Computed values

Compound & Symmetry & System & Theory & Remark & Result \\
\hline
Si(SiCl3)Cl2⁺ + SiCl3⁻ channel in the electron-impact ion-pair dissociation of gas-phase Si3Cl8 & - & parent molecule: octachlorotrisilane & ωB97M-V//ωB97X-D3(BJ) & not checked against measurements & Eth (thermochemical, 0 K) 7.67 eV \\
TiSi2 & #70 & C54 phase with b < a < c, strained uniaxially along the (100) normal, no lateral cell relaxation & RPBE & - & true stress at 1.2% elongation 3.39 GPa; true stress at 3% elongation 7.84 GPa; true stress at 6% elongation 13.6 GPa; true stress at 9% elongation 17.6 GPa; true stress at 12% elongation 19.6 GPa; true stress at 12.8% elongation 19.5 GPa \\
solution-phase equilibrium SO4²⁻ + [Sr(H2O)9]²⁺ ⇌ [Sr(SO4)(H2O)7]⁰ + 2 H2O (solvent: water) & - & ligand, in any protonation state: sulfate & ωB97M-V/SMD//B3LYP-D4 with 12 explicit outer waters & this method missed its lab check; the method's mean absolute error on like measurements is 1.8 log units & log10 K_assoc at T = 25 °C 0.6; standard-state reaction Gibbs free energy (25 °C) -3.6 kJ/mol \\
β-Si3N4(0001) with 6.0 × 10^14 cm⁻² NH2 and 6.0 × 10^14 cm⁻² NH & - & etch step (*N)2(*NH)Si(NH2) + HF(g) + NH3(g) → (*N)2SiF(NH2)···*NH2 + NH3(g) (HF adding across the Si-N back bond (to *NH), with NH3 as the proton's relay), surface area of 1.50 nm² per cell & transition-state theory on HSE06-D3(BJ)//r²SCAN+rVV10 & r2SCAN+rVV10 missed its lab check on barriers; a lower path may exist & common logarithm of the elementary-step rate constant in s⁻¹ at 25 °C, referenced to the adsorbed state -14.2; common logarithm of the elementary-step rate constant in s⁻¹ at 250 °C, referenced to the adsorbed state -3.3; common logarithm of the elementary-step rate constant in s⁻¹ at 600 °C, referenced to the adsorbed state 2.5 \\
gas-phase silylation Cu(Me-amd) + SiH4 → Cu(SiH3) + HMe-amd & - & HMe-amd: N,N'-dimethylacetamidine, Me-amd: N,N'-dimethylacetamidinate & transition-state theory with Eckart tunneling on PW6B95-D3(BJ)//ωB97X-D3(BJ) & not checked against measurements; overstated, as the saddle lies below the reactants; the pair may be trapped as a complex & log10 k at 100 °C (high-pressure limit, k in cm³ molecule⁻¹ s⁻¹) -12.3; log10 k at 200 °C (high-pressure limit, k in cm³ molecule⁻¹ s⁻¹) -12.6; log10 k at 300 °C (high-pressure limit, k in cm³ molecule⁻¹ s⁻¹) -12.7; log10 k at 400 °C (high-pressure limit, k in cm³ molecule⁻¹ s⁻¹) -12.8 \\
Al & #225 & W_Al at the (111) CTB & PBEsol on rescaled r²SCAN geometries (VASP) & not checked against measurements; the reference site may not be converged & E_seg at the site nearest the fault plane, negative for binding -0.053 eV \\
free-standing (112) slab of tetragonal (P42/nmc) Hf0.5Zr0.5O2 with 8 cation layers & - & cations ordered in alternating Hf and Zr planes, 1 H2O added to each face of the 37 Å² surface cell, Miller indices for a 3.6 × 3.6 × 5.2 Å cell & r²SCAN+rVV10 & not checked against measurements; it may have no barrier to the lower form; sensitive to the arrangement of H; only metastable; the k-mesh can miss a band edge & electron affinity from the bulk band edge for the surface with the higher vacuum level 3.18 eV; bulk-referenced electron affinity (lower-vacuum-level side) 2.96 eV \\
extra bismuth atom in fluorosilicate glass (SiOF) with F content of 7% & - & for q = 0, averaged over cells with only the lowest-energy site of each counted & r2SCAN & this method missed its lab check; the glass is a bond-switching model & separation of the bismuth atom from its closest neighbor 3.21 Å \\
Ni_5 cluster supported on a MoSe2 monolayer & - & prior to any reaction with the substrate & rev-vdW-DF2 & the same calculation in r2SCAN+rVV10 missed its lab check; rests on an intact structure that is metastable against reacting with the surface & energy of the heaped or upright form less the flat-lying form -0.27 eV \\
amorphous HfO2 with 6.7 OH per nm² & - & reaction O-[C3H9Si]* + MoCl5 → O-MoCl4* + [C3H9Si]Cl at a full inhibitor layer of (dimethylamino)trimethylsilane (bound by SiMe3(NMe2) + H* → SiC3H9* + C2H7N; 2.5 per nm²), less one molecule per cell,, 1.19 nm² cell, gas at 10 Pa & transition-state theory on r²SCAN+rVV10 & not checked against measurements; one patch of a glass that a learned potential made; other bonds change too; with estimated vibrations & log10 of the net rate per site in s⁻¹ at 250 °C, ignoring competing reactions -10.6; log10 of the net rate per site in s⁻¹ at 400 °C, ignoring competing reactions -5.4; log10 of the net rate per site in s⁻¹ at 550 °C, ignoring competing reactions -3.6 \\
gas-phase dissociation MoCpBr → MoCp + Br & - & - & r²SCAN-D4//ωB97X-D3(BJ) & not checked against measurements & bond dissociation energy at 0 K 4.67 eV \\
clean RuAl(110) & - & C atom (bonded to O and Co, and to 2 Ru and Al of the surface; one of 3 alike) of intact adsorbed dicobalt hexacarbonyl tert-butylacetylene, coverage = 1.00/nm2 & r²SCAN+rVV10 & at best metastable, as a reacted form is lower & carbon–oxygen bond length 1.24 Å; carbon–cobalt bond length 1.99 Å; shortest C(adsorbate)–Ru(surface) bond length 2.06 Å; longest C–Ru bond length to the surface 2.20 Å; C(adsorbate)-Al(surface) bond distance 2.22 Å; height above the topmost non-hydrogen atom of the adsorbate-free surface 1.5 Å \\
free pair of neutral hydrogen and niobium atoms & - & collision: head-on, energy: CM frame, electronic state: lowest found & scalar-relativistic MP2 & not checked against measurements & internuclear separation at closest approach for E = 1000 eV 0.1829 Å; internuclear separation at closest approach for E = 3000 eV 0.0973 Å \\
amorphous indium gallium zinc oxide with an atomic ratio of In:Ga:Zn = 2:1:1 & - & In atom (bonded to 4 O at 1.99 to 2.09 Å), sample 5, generated by quenching, no defect introduced & LAK on r²SCAN geometries & such values missed their lab check, which had only other elements; a learned potential made the glass & ¹¹⁵In quadrupolar coupling constant C_Q -203 MHz \\
splitting of the silicon–fluorine bond of Si(SiH3)3–F (a cluster mimicking silicon etched with a halogen) by solvent water with assistance from HF & - & 3 additional explicit H₂O, etchant at 1 mol L⁻¹, associative reaction path & ωB97M-V/C-PCM//B3LYP-D4 & this method missed its lab check & Gibbs free energy of the reactant complex relative to the separated reactants at 25 °C 33.3 kJ/mol; relative Gibbs energy of the intermediate adduct (25 °C, separated reactants taken as zero) 48.4 kJ/mol; Gibbs free energy of TS2 (Si–F bond cleavage with H transfer) relative to the separated reactants at 25 °C 80.1 kJ/mol; product-complex free energy at 25 °C, referenced to the free reactants 59.8 kJ/mol \\
clean (110) facet of W & - & reaction [C5H7O2]* + Mo(C6H6)2 → [C5H7O2]Mo(C6H6)* + C6H6 at a full inhibitor layer of acetylacetone (enol) (bound by Hacac → C5H7O2* + ½ H2; 2.7 per nm²), 1.48 nm² surface unit cell, gas-phase pressure of 10 Pa & transition-state theory on r²SCAN+rVV10 & not checked against measurements; a structure isn't fully relaxed; from a constrained structure, not a true saddle; with estimated vibrations & log10 of the fraction of impinging molecules that react at 250 °C -19.3 \\
gaseous HfCp2Br⁻ & - & singlet, anion of: bromobis(cyclopentadienyl)hafnium & r²SCAN-D4//ωB97X-D3(BJ) & - & electronic energy of the triplet state with respect to the singlet state 0.08 eV \\
Si(111) covered by 1 ML H (one per top Si atom) & - & etch step (*Si)3SiH + HBr(g) → (*Si)3SiBr + H2(g) (HBr replacing H), surface area of 1.15 nm² per cell & ωB97M-V//r²SCAN+rVV10 with a CCSD(T) cluster correction & not checked against measurements & E_ads of the reactant prior to reaction (more negative = stronger binding) -0.13 eV; energy of the separated products relative to the separated reactants -0.92 eV; final-state energy before desorption, relative to the separated reactants -0.97 eV; desorption energy of the gaseous reaction product 0.04 eV \\
CoSi2(111) (clean, Si-Co-Si termination) & - & etch step HF(g) → F (on 1 Si) + H (on 1 Co and 1 Si) (HF breaking its H-F bond), surface area of 1.10 nm² per cell & r²SCAN+rVV10 & - & ΔE_ZPE for the barrier measured from the adsorbed state -0.11 eV; ZPE correction to the transition-state energy (vs. separated reactants) -0.08 eV; zero-point correction to the adsorption energy before reaction 0.03 eV; ZPE(product) − ZPE(separated reactants) -0.01 eV \\
Hf(OMe)4 adsorbed on Ru(0001), with a quarter layer of O in hcp hollows (2×2) & - & non-dissociative adsorption, θ = 0.99 nm⁻² & r²SCAN+rVV10 & - & shortest bond length between an Hf atom of the adsorbate and an Ru atom of the surface 2.79 Å; shortest bond length between an Hf atom of the adsorbate and an O atom of the surface 2.20 Å; shortest bond length between an O atom of the adsorbate and an Ru atom of the surface 2.16 Å; largest Hf-O bond length change, adsorbed minus free molecule 0.237 Å; largest C-O bond length change, adsorbed minus free molecule 0.037 Å \\
an O vacancy with added N near the interface of amorphous HfO2 on amorphous InGa3Zn2O8 & - & 5.8 Å into the amorphous HfO2 from interface 1 & HISS & one site in one model; shallow levels aren't counted; includes a wider rearrangement of the stack & stable charge state at the a-InGa3Zn2O8 VBM 4 e; thermodynamically stable charge state for EF at the a-InGa3Zn2O8 CBM -1 e \\
gaseous CH2NMe2 & - & name: dimethylaminomethyl radical & PBE0-D3(BJ)//ωB97X-D3(BJ) & this method's mean absolute error is over its lab check's limit; the ion is at best metastable & adiabatic electron affinity -0.45 eV \\
Si cluster model SiH2(OH)-Si(OH)3 undergoing Si-Si oxidation by aqueous peroxyacetic acid & - & reactants plus 3 explicit H2O, etchant conc. 1 M, multistep oxidative route & ωB97M-V/C-PCM//B3LYP-D4 & this method missed its lab check & activation free energy at 25 °C (largest rise from the reactants or any earlier minimum) 86.5 kJ/mol; log10 of the Eyring rate constant per bond (s⁻¹) at 25 °C and 1 M etchant -2.4 \\
gas-phase dissociation Ru(EtCp)Me(CO)⁻ → Ru(EtCp)(CO)⁻ + CH3 & - & - & ωB97M-V//ωB97X-D3(BJ) & not checked against measurements & ΔE_diss(0 K) 2.73 eV \\
reaction Ru(CH3C(O)CC(CH3)O)* → Ru* + CH3C(O)CC(CH3)O* on Ru/Si-terminated CsCl-type RuSi(110) & - & - & harmonic transition-state theory on r²SCAN+rVV10//rev-vdW-DF2 & the same calculation in rev-vdW-DF2 missed its lab check on barriers; the saddle has no imaginary mode on a rigid slab & log₁₀ of the forward rate constant kf (s⁻¹) at 200 °C 4.9; log₁₀ of the forward rate constant kf (s⁻¹) at 300 °C 6.2; log₁₀ of the forward rate constant kf (s⁻¹) at 400 °C 7.1; base-10 logarithm of the per-site reverse rate constant in s⁻¹ at 300 °C and unit coverages 10.7 \\
SiO2 glass with six Si atoms per OH group (represented by Si36O75H6) & - & one NH3 molecule, bottleneck geometry for a single cell: centre to nearest atom of the empty glass 2.04 Å, ring composition 11 Si and 11 O, shortest guest–glass separation H···O 2.18 Å & r²SCAN+rVV10 & the glass is a bond-switching model; one of the path's saddles is unconfirmed, so the barrier may be too low; a lower path may be missing & length of the activated jump 2.6 Å; maximum displacement of any glass atom between the initial and final states of the hop 1.5 Å; Em of that single hop from its higher-energy site (coarser settings) 0.18 eV; diffusion barrier of that individual hop from its more stable site, with coarser settings 0.25 eV \\
the reaction MoF5* + SiH3* → MoF4* + SiH3F* on Si-terminated hexagonal MoSi2(10-11) & - & - & rev-vdW-DF2 & the surface itself rearranges; the barrier may be too low, as DFT didn't follow the whole path & transition-state Mo–F bond length for the bond being broken 2.16 Å; length of the forming F-Si bond in the transition state 1.84 Å; modulus of the imaginary harmonic frequency of the transition structure on a rigid slab 211 cm-1; net charge on the adsorbate at the saddle point (Bader partitioning) -1.65 e; ZPE(TS) − ZPE(reactant state) 0.03 eV \\
gas-phase reaction Hf(CH3)2Cp2 + SiH(NH2)3 → HfH(CH3)Cp2 + Si(CH3)(NH2)3 & - & second reactant: a molecular model of a hydride on nitride; surface modeled: silicon nitride & transition-state theory with Eckart tunneling on PW6B95-D3(BJ)//ωB97X-D3(BJ) & not checked against measurements & log10 k at 100 °C (high-pressure limit, k in cm³ molecule⁻¹ s⁻¹) -26.4; log10 k at 200 °C (high-pressure limit, k in cm³ molecule⁻¹ s⁻¹) -24.5; log10 k at 300 °C (high-pressure limit, k in cm³ molecule⁻¹ s⁻¹) -23.2; log10 k at 400 °C (high-pressure limit, k in cm³ molecule⁻¹ s⁻¹) -22.4 \\
gas-phase oxidative addition Ir(MeCp) + HI → IrH(MeCp)I & - & - & ωB97X-D3(BJ) & - & first reactant's Hirshfeld charge on iridium 0.03 e; reacting I-H bond distance in reactant 2 1.61 Å; Mayer bond order (MBO) of the reactive I–H bond in the second reactant 0.99; I Hirshfeld charge (reactant 2) -0.06 e \\
gaseous SiH(NHMe) & - & name: hydrido(methylamido)silicon & ωB97M-V//ωB97X-D3(BJ) & - & ground-state multiplicity 1 \\
the reaction Ni(PF3)4(g) + 2 SiH2I2(g) → NiSi2(s) + 4 PF3(g) + 4 HI(g) & - & - & rev-vdW-DF2 & this method missed its lab check, putting depositions too far uphill & electronic reaction energy ΔEr 3.14 eV; ΔG_rxn (200 °C, each gas at 1 bar) -0.60 eV; ΔG_rxn (300 °C, each gas at 1 bar) -1.29 eV; ΔG_rxn (400 °C, each gas at 1 bar) -1.97 eV \\
VAl3 & I4/mmm & (110) surface, outer planes as cut: AlV/Al2/AlV/Al2 at depths of 0.0/1.3/2.7/4.0 Å, axes: 3.8 × 3.8 × 8.3 Å & rev-vdW-DF2 & not checked against measurements & E_vac − EF 4.56 eV \\